Calculated properties

With hybrid DFT (HSE06), we obtain for SrTiO3 (Pm-3m) (at 20 GPa) a calculated bandgap energy of 3.4 eV. Measurements on SrTiO3 (cubic perovskite, Pm-3m) at ambient pressure find a band gap of 3.2 eV.